{"formula": "tetragonal LaZrIn2", "sg": "P4/mmm", "xc": "r2SCAN", "ρλ figure of merit along the worst transport axis [×10⁻¹⁶ Ω m²]": 24.7}
{"formula": "C7H5FO2", "sg": "P21/c", "xc": "r2SCAN+rVV10", "m*h,b [m0]": 2.1, "mh* (2° from a) [m0]": 10}
{"formula": "Pt2AgB", "sg": "Cmcm", "xc": "r2SCAN", "heat of formation [eV per atom]": -0.2}
{"formula": "orthorhombic NaNpCl4", "sg": "Imma", "xc": "r2SCAN+rVV10 shifted to the HSE06 gap", "optical absorption edge at 1 μm⁻¹ (direct transitions only) [eV]": 4.39, "calculated E_onset − Eg [eV]": 0.65, "optical absorption edge at 10 μm⁻¹ (direct transitions only) [eV]": 4.60, "direct optical absorption coefficient α at λ = 589 nm [per μm]": 0.00, "ideal solar cell efficiency for a 0.5 μm thick absorber with direct absorption only [%]": 0.1}
{"formula": "rhombohedral AuSn2P", "sg": "R3m", "xc": "r2SCAN", "principal component of the electric field gradient at the phosphorus site [×10²¹ V/m²]": 1.36, "P-site field-gradient asymmetry parameter": 0.00}
{"formula": "tetragonal MgHfPt6", "sg": "P4/mmm", "xc": "r2SCAN", "avg. Bader vol. (Mg) [Å3]": 5.0, "avg. Bader vol. (Hf) [Å3]": 11.1, "avg. Bader vol. (Pt) [Å3]": 18.1}
{"formula": "triclinic MnRhTiTe4", "sg": "P1", "xc": "r2SCAN", "density of states at the Fermi energy including spin-orbit interaction [per eV per atom]": 0.36}
{"formula": "rhombohedral Sr2SeBr2", "sg": "R-3m", "xc": "r2SCAN+rVV10", "effective mass of electrons in the (001) plane [m0]": 0.52, "electron effective mass along the c axis [m0]": 2.7}
{"formula": "orthorhombic MgTi2", "sg": "Cmcm", "xc": "r2SCAN", "shortest Ti–Ti distance [Å]": 2.83, "shortest Mg–Mg distance [Å]": 2.88}
{"formula": "Mg2Rh6C", "sg": "Fm-3m", "xc": "r2SCAN", "heat of formation [eV per atom]": -0.3}
{"formula": "monoclinic K2Er2HfSe6", "sg": "C2/m", "xc": "r2SCAN+rVV10", "electron mass parallel to the b-axis [m0]": 0.37, "me* (⊥ bc) [m0]": 0.67, "electron effective mass along the c axis [m0]": 1.4}
{"formula": "Sr4CaY3Te8", "sg": "R-3m", "xc": "r2SCAN+rVV10", "ρλ figure of merit along the worst transport axis [×10⁻¹⁶ Ω m²]": 33.5}
{"formula": "tetragonal Pd2ZrAl", "sg": "P4/mmm", "xc": "r2SCAN", "principal component of the electric field gradient at the palladium site [×10²¹ V/m²]": -3.42, "Pd-site field-gradient asymmetry parameter": 0.00, "magnitude of e²qQ/h at the Pd site [MHz]": 54.5, "maximum palladium nuclear quadrupole resonance (NQR) frequency [MHz]": 16.4, "principal component of the electric field gradient at the zirconium site [×10²¹ V/m²]": -6.64, "Zr-site field-gradient asymmetry parameter": 0.00}
{"formula": "C7H13N5", "sg": "P-1", "xc": "r2SCAN+rVV10", "calculated smallest direct band-gap energy Eg,dir [eV]": 5.67}
{"formula": "triclinic ZnAuO2", "sg": "P-1", "xc": "r2SCAN shifted to the HSE06 gap", "calculated E_onset − Eg [eV]": 0.45, "optical absorption edge at 10 μm⁻¹ (direct transitions only) [eV]": 3.13, "direct optical absorption coefficient α at λ = 589 nm [per μm]": 0.00, "ideal solar cell efficiency for a 0.5 μm thick absorber with direct absorption only [%]": 14.3}
{"formula": "tetragonal Sc2Ir4AlSi3", "sg": "P-4m2", "xc": "r2SCAN", "magnitude of e²qQ/h at the Al site [MHz]": 2.48, "maximum aluminum nuclear quadrupole resonance (NQR) frequency [MHz]": 0.743}
{"formula": "tetragonal Sc2MgCBi", "sg": "P4/mmm", "xc": "r2SCAN", "single-crystal elastic constant C11 [GPa]": 194, "single-crystal elastic constant C12 [GPa]": 46.0, "single-crystal elastic constant C13 [GPa]": 48.2, "single-crystal elastic constant C33 [GPa]": 165, "single-crystal elastic constant C44 [GPa]": 72.3, "single-crystal elastic constant C66 [GPa]": 68.0}
{"formula": "tetragonal Zr2MoGa", "sg": "P4/mmm", "xc": "r2SCAN", "magnitude of e²qQ/h at the Mo site [MHz]": 1.66, "maximum molybdenum nuclear quadrupole resonance (NQR) frequency [MHz]": 0.497, "principal component of the electric field gradient at the gallium site [×10²¹ V/m²]": 0.51, "Ga-site field-gradient asymmetry parameter": 0.00, "magnitude of e²qQ/h at the Ga site [MHz]": 2.13, "maximum gallium nuclear quadrupole resonance (NQR) frequency [MHz]": 1.06}
{"formula": "monoclinic Cs3Rb4AgF8", "sg": "C2/m", "xc": "r2SCAN", "energy separation between the two highest valence bands [eV]": 0.77}
{"formula": "tetragonal Ca2Ir3AuGa4", "sg": "P-4m2", "xc": "r2SCAN", "remark": "metallic, and in good metals electrons carry most of the heat", "ratio of bulk to shear moduli (K/G)": 3.64, "longitudinal sound velocity vL [km/s]": 4.07, "shear wave velocity [km/s]": 1.82, "average acoustic velocity [km/s]": 2.06, "T_Debye [K]": 232, "minimal lattice thermal conductivity (k_min) [W/m-K]": 0.62}
{"formula": "cubic Cu2In", "sg": "Fd-3m", "xc": "r2SCAN", "principal component of the electric field gradient at the copper site [×10²¹ V/m²]": -6.74, "Cu-site field-gradient asymmetry parameter": 0.00, "magnitude of e²qQ/h at the Cu site [MHz]": 35.9, "maximum copper nuclear quadrupole resonance (NQR) frequency [MHz]": 17.9, "principal component of the electric field gradient at the indium site [×10²¹ V/m²]": 0.00}
{"formula": "monoclinic Sc4GeTe4", "sg": "C2/m", "xc": "r2SCAN+rVV10", "Sc 3d partial density of states at the Fermi level per eV per Sc atom": 0.13, "Ge 4s partial density of states at the Fermi level per eV per Ge atom": 0.00, "Ge 4p partial density of states at the Fermi level per eV per Ge atom": 0.063, "Te 5s partial density of states at the Fermi level per eV per Te atom": 0.00, "Te 5p partial density of states at the Fermi level per eV per Te atom": 0.049}
{"formula": "cubic YAu4Sb", "sg": "F-43m", "xc": "r2SCAN", "intraband plasma frequency [eV]": 1.25, "root-mean-square Fermi velocity [×10⁵ m/s]": 3.07, "interconnect figure of merit ρλ [×10⁻¹⁶ Ω m²]": 99.5}
{"formula": "tetragonal Y2Pt4ZnGe3", "sg": "P-4m2", "xc": "r2SCAN", "electronic DOS at the Fermi energy [per eV per atom]": 0.45}